MACE-MPA-0 (machine-learned potential) run on Co7Ni (P-6m2) finished: second-order elastic constant C44 = 81.42 GPa, isotropic Poisson ratio (VRH) = 0.296, isotropic aggregate V_P = 6.135 km s⁻¹, polycrystalline shear wave velocity = 3.302 km s⁻¹, Debye temperature derived from elastic moduli = 495.3 K
PET-OMat-S (machine-learned potential) run on Ta5Fe4Co (P4/mmm, tetragonal) finished: second-order elastic constant C44 = 63.18 GPa, isotropic Poisson ratio (VRH) = 0.366, isotropic aggregate V_P = 4.588 km s⁻¹, polycrystalline shear wave velocity = 2.111 km s⁻¹, Debye temperature derived from elastic moduli = 291.1 K
r2SCAN run on RhNi7 (Fm-3m, cubic) finished: second-order elastic constant C44 = 146.2 GPa, max. atomic spin moment m_s = 0.876 μB, orbital moment of the most magnetic element = 0.055 μB, isotropic Poisson ratio (VRH) = 0.291, isotropic aggregate V_P = 6.166 km s⁻¹, polycrystalline shear wave velocity = 3.346 km s⁻¹
MACE-MPA-0 (machine-learned potential) run on AuAlSiSe4 (I-4, tetragonal) finished: second-order elastic constant C44 = 18.82 GPa, isotropic Poisson ratio (VRH) = 0.311, isotropic aggregate V_P = 3.312 km s⁻¹, polycrystalline shear wave velocity = 1.733 km s⁻¹, Debye temperature derived from elastic moduli = 197.6 K
MACE-MPA-0 (machine-learned potential) run on TiRh4In3 (I4/mmm) (remark: doubtful: it relaxed to a cell whose proportions differ from the given one's by over 8%) finished: second-order elastic constant C44 = 75.22 GPa, isotropic Poisson ratio (VRH) = 0.401, isotropic aggregate V_P = 4.030 km s⁻¹, polycrystalline shear wave velocity = 1.636 km s⁻¹, Debye temperature derived from elastic moduli = 216.6 K
MACE-MPA-0 (machine-learned potential) run on PtNi2CuTi4 (P4mm, tetragonal) finished: second-order elastic constant C44 = 69.36 GPa, isotropic Poisson ratio (VRH) = 0.377
SevenNet-l3i5 (machine-learned potential) run on Cd6S2SeTe3 (P3m1) finished: second-order elastic constant C44 = 11.35 GPa, isotropic Poisson ratio (VRH) = 0.356, isotropic aggregate V_P = 3.266 km s⁻¹, polycrystalline shear wave velocity = 1.542 km s⁻¹, Debye temperature derived from elastic moduli = 163.2 K
MACE-MPA-0 (machine-learned potential) run on Li3NbO8 (I-42m, tetragonal) finished: second-order elastic constant C44 = 17.56 GPa, isotropic Poisson ratio (VRH) = 0.301, isotropic aggregate V_P = 5.668 km s⁻¹, polycrystalline shear wave velocity = 3.026 km s⁻¹, Debye temperature derived from elastic moduli = 446.0 K
PET-MAD-S 1.6+D3(BJ) (machine-learned potential) run on Bi2S2ICl (P3m1, trigonal) finished: second-order elastic constant C44 = 9.27 GPa, isotropic Poisson ratio (VRH) = 0.273
PET-OMAD-S (machine-learned potential) run on Sc2TiNbGe2 (P-4m2, tetragonal) finished: second-order elastic constant C44 = 54.18 GPa, isotropic Poisson ratio (VRH) = 0.311
rVV10 run on WSn2S6 (R-3, rhombohedral) finished: second-order elastic constant C44 = 12.21 GPa, isotropic Poisson ratio (VRH) = 0.252
MACE-MPA-0 (machine-learned potential) run on Cd2TiO4 (P4_322, tetragonal) finished: second-order elastic constant C44 = 59.25 GPa, isotropic Poisson ratio (VRH) = 0.359, isotropic aggregate V_P = 5.650 km s⁻¹, polycrystalline shear wave velocity = 2.651 km s⁻¹, Debye temperature derived from elastic moduli = 372.9 K
PET-MAD-S 1.6 (machine-learned potential) run on BaAg2AlTe4 (I-42m, tetragonal) finished: second-order elastic constant C44 = 10.41 GPa, isotropic Poisson ratio (VRH) = 0.329, isotropic aggregate V_P = 3.057 km s⁻¹, polycrystalline shear wave velocity = 1.544 km s⁻¹, Debye temperature derived from elastic moduli = 162.6 K
MACE-MPA-0+D3(BJ) (machine-learned potential) run on Hf3SnS7Se (P3m1, trigonal) finished: second-order elastic constant C44 = 8.01 GPa, isotropic Poisson ratio (VRH) = 0.216
MACE-MPA-0 (machine-learned potential) run on In3CuO (P4/mbm, tetragonal) (remark: doubtful: it relaxed to a cell whose proportions differ from the given one's by over 8%) finished: second-order elastic constant C44 = 29.76 GPa, isotropic Poisson ratio (VRH) = 0.301
SevenNet-l3i5 (machine-learned potential) run on ScAl6BSb8 (P3m1, trigonal) finished: second-order elastic constant C44 = 10.73 GPa, isotropic Poisson ratio (VRH) = 0.368, isotropic aggregate V_P = 4.057 km s⁻¹, polycrystalline shear wave velocity = 1.855 km s⁻¹, Debye temperature derived from elastic moduli = 202.2 K